First-principles data

Within DFT-r2SCAN, Ag1 Ga1 In1 (#46) is found to have an average DOS within approximately ±0.2 eV of the Fermi level of 0.368 states/eV per atom, an unscreened plasma energy averaged over polarisation directions of 7.609 eV and a ⟨ρλ⟩ (orientational average) of 9.933 10⁻¹⁶ Ω m².